Simulation summary

Calculations on a rhenium atom occupying a hafnium lattice site in monoclinic HfO2 (P2_1/c, no. 14) (net spin moment: 1 μB for charge -2, 0 μB for charge -3, metastable defect configuration for charge -2) with DD-r²SCAN (remark: one charge is never the lowest (negative U); the host also self-traps holes; such values missed their lab check) yield a vertical emission energy for radiative hole capture at charge state -3 of 4.47 eV and a vertical optical transition energy for hole ionization at q = -2 of 6.29 eV.